Calculated properties

Q: What does r2SCAN give for Ti8V2Fe [C2/m]?
A: The mean spins by Hirshfeld partitioning (V) is 1.91 μB and the mean spins by Hirshfeld partitioning (Fe) is 1.19 μB.

Task: estimate the r2SCAN result for Nb6FeAl [Pm-3].
Answer: mean spins by Hirshfeld partitioning (Fe) 2.32 μB

Task: estimate the r2SCAN result for YSc3Fe [Pm-3m].
Answer: mean spins by Hirshfeld partitioning (Fe) 0.91 μB

Q: What does r2SCAN give for Ti2CrSi2 [P4/mbm]?
A: The mean spins by Hirshfeld partitioning (Cr) is 1.69 μB.

Task: estimate the r2SCAN result for MgTi2Co2 [P4/mbm] (remark: The state that began with all its spins parallel has lost its moments, and lies 5.1 meV per spin above this order in r2SCAN, which is far less than parallel spins do in the model. So its spins don't follow the model, and none of these values can be relied on).
Answer: mean spins by Hirshfeld partitioning (Co) 0.67 μB

Task: estimate the r2SCAN result for Cr2NiRh6 [Fmmm].
Answer: mean spins by Hirshfeld partitioning (Cr) 2.47 μB

Q: What does r2SCAN give for Hf2FeAu [P4/mmm]?
A: The mean spins by Hirshfeld partitioning (Fe) is 1.71 μB.

Task: estimate the r2SCAN result for Ti2Co2Sn [Cmmm].
Answer: mean spins by Hirshfeld partitioning (Co) 0.88 μB

Task: estimate the r2SCAN result for MgCrNi6 [P4/mmm].
Answer: mean spins by Hirshfeld partitioning (Cr) 2.34 μB

Q: What does r2SCAN give for Ti4Co2Ni3 [C2/m]?
A: The mean spins by Hirshfeld partitioning (Co) is 1.24 μB.

Task: estimate the r2SCAN result for Zr2CoNi [P21/m] (remark: The state that began with all its spins parallel has lost its moments, and lies 6.1 meV per spin above this order in r2SCAN, which is far less than parallel spins do in the model. So its spins don't follow the model, and none of these values can be relied on).
Answer: mean spins by Hirshfeld partitioning (Co) 0.84 μB

Q: What does r2SCAN give for Ti2WFe [P4/mmm]?
A: The mean spins by Hirshfeld partitioning (Fe) is 1.84 μB.

Task: estimate the r2SCAN result for VMoTe4 [Cm].
Answer: mean spins by Hirshfeld partitioning (V) 0.74 μB

Task: estimate the r2SCAN result for BaSrNiO4 [I4mm].
Answer: mean spins by Hirshfeld partitioning (Ni) 0.63 μB

Q: What does r2SCAN give for CrRh6Cu [P4/mmm] (remark: With all its spins parallel, the crystal lies 1.7 meV per spin above this order in r2SCAN, which is far more than in the model. So its spins don't follow the model, and none of these values can be relied on)?
A: The mean spins by Hirshfeld partitioning (Cr) is 2.43 μB.

Q: What does r2SCAN give for Sc6MnGa2 [P-62m]?
A: The mean spins by Hirshfeld partitioning (Mn) is 3.46 μB.

Task: estimate the r2SCAN result for Ni2FeS4 [Fd-3m].
Answer: mean spins by Hirshfeld partitioning (Fe) 3.27 μB

Task: estimate the r2SCAN result for Sc5Co2In2Ga [P4/mbm].
Answer: mean spins by Hirshfeld partitioning (Co) 0.65 μB

Q: What does r2SCAN give for Sc12MgCo6 [Im-3]?
A: The mean spins by Hirshfeld partitioning (Co) is 0.66 μB.

Task: estimate the r2SCAN result for Hf3Fe2Ru [P4/mmm].
Answer: mean spins by Hirshfeld partitioning (Fe) 1.05 μB

Task: estimate the r2SCAN result for V2Rh3Pt4 [C2/m].
Answer: mean spins by Hirshfeld partitioning (V) 0.77 μB

Task: estimate the r2SCAN result for Sc2NbCo2 [Immm] (remark: The state that began with all its spins parallel has moments of quite other sizes, and lies 1.9 meV per spin above this order in r2SCAN, which is far less than in the model. So its spins don't follow the model, and none of these values can be relied on).
Answer: mean spins by Hirshfeld partitioning (Co) 0.55 μB

Q: What does r2SCAN give for V2Co2Au [P4/mbm]?
A: The mean spins by Hirshfeld partitioning (Co) is 0.90 μB.

Q: What does r2SCAN give for Ta2Co2Pd [P4/mbm]?
A: The mean spins by Hirshfeld partitioning (Co) is 0.58 μB.

Task: estimate the r2SCAN result for V2Rh3Pd3 [Pmmm].
Answer: mean spins by Hirshfeld partitioning (V) 1.17 μB

Q: What does r2SCAN give for RuIrO4 [Cmmm]?
A: The mean spins by Hirshfeld partitioning (Ru) is 0.67 μB.

Task: estimate the r2SCAN result for WMo6Cr [P4/mmm].
Answer: mean spins by Hirshfeld partitioning (Cr) 1.24 μB

Task: estimate the r2SCAN result for Ta2WFe [Fm-3m].
Answer: mean spins by Hirshfeld partitioning (Fe) 1.60 μB

Q: What does r2SCAN give for VPd2Pt9 [P4/mmm]?
A: The mean spins by Hirshfeld partitioning (V) is 1.36 μB.

Task: estimate the r2SCAN result for Sc2MgFe [P4/mmm].
Answer: mean spins by Hirshfeld partitioning (Fe) 1.96 μB

Task: estimate the r2SCAN result for VNi6Pt [P-6m2].
Answer: mean spins by Hirshfeld partitioning (V) 1.08 μB

Q: What does r2SCAN give for ZrFe4Ge6 [I-42m] (remark: The state that began with all its spins parallel has lost its moments, and lies 16 meV per spin above this order in r2SCAN, which is far less than parallel spins do in the model. So its spins don't follow the model, and none of these values can be relied on)?
A: The mean spins by Hirshfeld partitioning (Fe) is 1.05 μB.